{"compound": "(001)Si/SiO2 structure at 1.5% equibiaxial compressive strain", "system": "Si atom (bonded to 1 H at 1.47 Å, 1 O at 1.65 Å and 2 Si at 2.28 to 2.31 Å; bonded to the added O; 1.2 Å into the Si from the interface) at interstitial O (charge 0; 0.1 Å into the Si from the interface) in a stack", "method": "PBEsol ΔSCF on HSE06 geometries", "remark": "atoms' shifts narrowly missed their lab check; one small model of the interface; the frozen core made Si's shifts 12% too large in test molecules", "Si 2p core-level shift relative to the mean binding energy inside defect-free Si [eV]": 0.72, "initial-state contribution to the Si 2p core-level shift relative to the mean line position inside the defect-free Si [eV]": 0.20, "Si 2p XPS shift, screening part (ref. average peak position inside defect-free silicon) [eV]": 0.52}
{"compound": "Si4O5N2/Si(001) stack", "system": "Si atom (bonded to 1 F at 1.58 Å, 2 O at 1.64 to 1.65 Å and 1 N at 1.75 Å; bonded to the added F; 2.4 Å into the amorphous Si4O5N2 from the interface) at an O vacancy with added F (charge 0; spin moment 1 μB; 2.1 Å into the amorphous Si4O5N2 from the interface) in a stack", "method": "PBEsol ΔSCF on HSE06 geometries", "remark": "atoms' shifts narrowly missed their lab check; one small model of the interface; the mean of any spin-split line; the frozen core made Si's shifts 12% too large in test molecules", "defect-induced shift in the Si 2p binding energy of the same atom [eV]": 0.32}
{"compound": "amorphous HfO2 on amorphous SiO2", "system": "Si atom (bonded to 4 O at 1.59 to 1.71 Å; 3.8 Å from the defect's centre; 0.9 Å into the amorphous SiO2 from the interface) at interstitial O (charge 0; 0.7 Å into the amorphous SiO2 from the interface) in a stack", "method": "r2SCAN ΔSCF on HSE06 geometries", "remark": "atoms' shifts narrowly missed their lab check; one small model of the interface; includes a wider rearrangement of the stack; atoms move off their sites; the frozen core made Si's shifts 12% too large in test molecules", "defect-induced shift in the Si 2p binding energy of the same atom [eV]": -0.09}
{"compound": "heteroepitaxial Si0.5Ge0.5 on Si(001) constrained to the substrate's in-plane lattice constant", "system": "Si atom (bonded to 2 Si at 2.35 to 2.59 Å and 2 Ge at 2.38 to 2.49 Å; 2.1 Å from the defect's centre; 3.5 Å into the Si0.5Ge0.5 from the interface) at a Ge vacancy (charge -2; 2.1 Å into the Si0.5Ge0.5 from the interface) in a stack", "method": "r2SCAN ΔSCF on HSE06 geometries", "remark": "atoms' shifts narrowly missed their lab check; one small model of the interface; the frozen core made Si's shifts 12% too large in test molecules", "Si 2p BE shift (reference: mean line position inside defect-free Si0.5Ge0.5) [eV]": -0.66}
{"compound": "4H-carborundum", "system": "Si-Si pair (Si_C–Si_C), 4H polytype, charge +2, on the C site with 4 Si at 1.88 to 1.90 Å, atom: Si with 3 C at 1.84 to 1.88 Å and 1 Si at 2.34 Å, bonded to the defect's own Si", "method": "PBEsol ΔSCF on r2SCAN geometries", "remark": "such values missed their lab check; the frozen core may make Si's shifts 10 to 20% too large", "Si 2p core-level shift relative to the same site in the perfect crystal [eV]": 0.71, "Si 2p binding energy minus its site-averaged value in the defect-free lattice [eV]": 0.69}
{"compound": "SiO2/4H-SiC structure with polar interfaces", "system": "Si atom (bonded to 3 C at 1.94 to 1.96 Å and 1 Si at 2.59 Å; 1.6 Å from the defect's centre; 0.5 Å into the 4H-SiC from the interface at the Si face (0001) of 4H-SiC) at an O vacancy with added F (charge -1; 0.8 Å into the amorphous SiO2 from the interface at the Si face (0001) of 4H-SiC) in a stack", "method": "PBEsol ΔSCF on HSE06 geometries", "remark": "atoms' shifts narrowly missed their lab check; one small model of the interface; the passivant doesn't stay bonded at the defect; the frozen core made Si's shifts 12% too large in test molecules", "Si 2p CLS vs. the mean BE inside defect-free 4H-SiC [eV]": -0.30, "silicon 2p chemical shift excluding final-state screening, referred to the average photoemission line inside the defect-free SiC (4H polytype) [eV]": -0.24, "Si 2p CLS, final-state part (ref. mean line inside defect-free 4H-SiC) [eV]": -0.06}
{"compound": "HfO2/SiO2 on Si0.75Ge0.25(001) pseudomorphically strained to Si", "system": "Si atom (bonded to 1 Cl at 2.07 Å, 2 Si at 2.36 to 2.43 Å and 1 Ge at 2.41 Å; bonded to the added Cl; 0.5 Å into the Si0.75Ge0.25 from the Si0.75Ge0.25/SiO2 interface at the channel's upper face) at a Si dangling bond (backed by two Si and one Ge) with added Cl (charge 0; 0.5 Å into the amorphous SiO2 from the Si0.75Ge0.25/SiO2 interface at the channel's upper face) in a stack", "method": "HSE06 ΔSCF", "remark": "atoms' shifts narrowly missed their lab check; one small model of the interface; the alloy is an ordered stand-in; the frozen core made Si's shifts 12% too large in test molecules", "defect-induced shift in the Si 2p binding energy of the same atom [eV]": 0.73}
{"compound": "orthorhombic Hf0.5Zr0.5O2(100) film on an amorphous SiO2 substrate", "system": "Si atom (bonded to 4 O at 1.57 to 1.65 Å; 3.5 Å from the defect's centre; 0.9 Å into the amorphous SiO2 from the interface) at an O vacancy with 2 Al in place of Hf and Zr beside it (charge 0; 1.1 Å into the orthorhombic Hf0.5Zr0.5O2 from the interface) in a stack", "method": "r2SCAN ΔSCF on HSE06 geometries", "remark": "atoms' shifts narrowly missed their lab check; one small model of the interface; the alloy is an ordered stand-in; the frozen core made Si's shifts 12% too large in test molecules", "Si 2p binding energy shift relative to the average inside the defect-free amorphous SiO2 [eV]": 0.13}
{"compound": "cubic boron nitride", "system": "vacancy-Si pair (V_B–Si_B), charge -2, atom: Si with 4 N at 1.61 to 1.74 Å, part of the defect", "method": "HSE06 ΔSCF on r2SCAN geometries", "remark": "such values missed their lab check; the frozen core may make Si's shifts 10 to 20% too large", "Si 2p BE shift referenced to the silicon-on-boron defect with charge +1 [eV]": -2.42}
{"compound": "HfO2-on-SiO2 dielectric stack on the (001) surface of silicon", "system": "Si atom (bonded to 1 H at 1.49 Å, 2 O at 1.63 Å and 1 Si at 2.44 Å; bonded to the added H; 0.5 Å into the amorphous SiO2 from the Si/SiO2 interface at the channel's upper face) at interstitial H (charge 0; spin moment 1 μB; 1.4 Å into the amorphous SiO2 from the Si/SiO2 interface at the channel's upper face) in a stack", "method": "PBEsol ΔSCF on HSE06 geometries", "remark": "atoms' shifts narrowly missed their lab check; one small model of the interface; the mean of any spin-split line; the frozen core made Si's shifts 12% too large in test molecules", "defect-induced shift in the Si 2p binding energy of the same atom [eV]": 0.06}
{"compound": "amorphous SiO2/monolayer MoS2 stack", "system": "Si atom (bonded to 4 O at 1.58 to 1.80 Å; 2.7 Å from the defect's centre; 3.8 Å into the amorphous SiO2 from the interface) at an O vacancy (charge +2; 1.8 Å into the amorphous SiO2 from the interface) in a stack", "method": "PBEsol ΔSCF on HSE06+D3(BJ) geometries", "remark": "atoms' shifts narrowly missed their lab check; one small model of the interface; includes a wider rearrangement of the stack; the frozen core made Si's shifts 12% too large in test molecules", "defect-induced shift in the Si 2p binding energy of the same atom [eV]": 2.05, "Si 2p core-level shift in the initial-state approximation, with respect to the same atom in the absence of the defect [eV]": 2.19, "Si 2p ΔBE, final-state part (with defect minus without, same atom) [eV]": -0.14}
{"compound": "SiO2/GaN structure with polar interfaces", "system": "Si atom (bonded to 3 O at 1.62 to 1.64 Å and 1 Si at 2.37 Å; 1.4 Å from the defect's centre; 3.5 Å into the amorphous SiO2 from the interface at the Ga face (0001) of GaN) at an O vacancy (charge 0; 2.5 Å into the amorphous SiO2 from the interface at the Ga face (0001) of GaN) in a stack", "method": "r2SCAN ΔSCF on HSE06 geometries", "remark": "atoms' shifts narrowly missed their lab check; one small model of the interface; the frozen core made Si's shifts 12% too large in test molecules", "Si 2p binding energy shift relative to the average inside the defect-free amorphous SiO2 [eV]": -1.24}